Calculated properties

TiBi (P6$_3$/mmc, #194), started as P63/mmc
functional: PBEsol+DMFT
maximum PM-phase persistent d-shell moment: 0.336 μ_B
largest instantaneous d-shell magnetic moment: 1.720 μ_B
QP mass enhancement: 1.386

LaRuGe (P4/nmm)
functional: PBEsol+DMFT
maximum PM-phase persistent d-shell moment: 0.074 μ_B
largest instantaneous d-shell magnetic moment: 1.483 μ_B
QP mass enhancement: 1.056

MoAs (P6$_3$/mmc, #194)
functional: PBEsol+DMFT
maximum PM-phase persistent d-shell moment: 0.107 μ_B
largest instantaneous d-shell magnetic moment: 1.737 μ_B
QP mass enhancement: 1.140

TaRhAu (I4mm, #107)
functional: PBEsol+DMFT
maximum PM-phase persistent d-shell moment: 0.037 μ_B
largest instantaneous d-shell magnetic moment: 1.226 μ_B
QP mass enhancement: 1.038

CoSn$_8$ (P$\bar{6}$2m, #189)
functional: PBEsol+DMFT
maximum PM-phase persistent d-shell moment: 0.156 μ_B
largest instantaneous d-shell magnetic moment: 1.385 μ_B
QP mass enhancement: 1.105

Fe$_3$Cu (Cmcm, #63)
functional: PBEsol+DMFT
maximum PM-phase persistent d-shell moment: 1.892 μ_B
largest instantaneous d-shell magnetic moment: 2.416 μ_B

SrCu$_2$O$_3$ (Cmmm, #65), +3% uniaxial strain along [001], other dimensions held
functional: PBEsol+DMFT
maximum PM-phase persistent d-shell moment: 0.796 μ_B
largest instantaneous d-shell magnetic moment: 0.921 μ_B

RuMnPt$_3$Ni (P4mm, #99), at 2 GPa
functional: PBEsol+DMFT
maximum PM-phase persistent d-shell moment: 3.828 μ_B
largest instantaneous d-shell magnetic moment: 3.949 μ_B

La$_2$LuNiAl$_3$Ge$_2$ (Amm2, #38), +1% uniaxial strain along [010]
functional: PBEsol+DMFT
maximum PM-phase persistent d-shell moment: 0.076 μ_B
largest instantaneous d-shell magnetic moment: 1.011 μ_B
QP mass enhancement: 1.070

Fe2Co (P-3m1), +2.4% biaxial strain in the (0001) plane
functional: PBEsol+DMFT
maximum PM-phase persistent d-shell moment: 2.021 μ_B
largest instantaneous d-shell magnetic moment: 2.476 μ_B

Mn$_2$Fe$_3$Co$_5$ (P4/mmm, #123), at 12 GPa
functional: PBEsol+DMFT
maximum PM-phase persistent d-shell moment: 1.214 μ_B
largest instantaneous d-shell magnetic moment: 2.112 μ_B
QP mass enhancement: 2.068

VRhPd$_6$ (P4/mmm, #123)
functional: PBEsol+DMFT
maximum PM-phase persistent d-shell moment: 0.769 μ_B
largest instantaneous d-shell magnetic moment: 2.057 μ_B
QP mass enhancement: 1.433

TiSnSSe$_3$ (Cm, #8)
functional: PBEsol+DMFT
maximum PM-phase persistent d-shell moment: 0.000 μ_B
largest instantaneous d-shell magnetic moment: 1.437 μ_B
QP mass enhancement: 1.020

W2VSnSe8 (P3m1), on the lattice of W2VSnS8
functional: PBEsol+DMFT
maximum PM-phase persistent d-shell moment: 0.656 μ_B
largest instantaneous d-shell magnetic moment: 1.962 μ_B
QP mass enhancement: 1.396

BaVMnP$_2$ (I$\bar{4}$m2, #119), -2.25% biaxial strain in the (001) plane, other dimensions held
functional: PBEsol+DMFT
maximum PM-phase persistent d-shell moment: 1.383 μ_B
largest instantaneous d-shell magnetic moment: 2.341 μ_B
QP mass enhancement: 2.648

VPd3 (Pm-3m), +0.5% biaxial strain in the (001) plane
functional: PBEsol+DMFT
maximum PM-phase persistent d-shell moment: 1.740 μ_B
largest instantaneous d-shell magnetic moment: 2.441 μ_B
QP mass enhancement: 2.640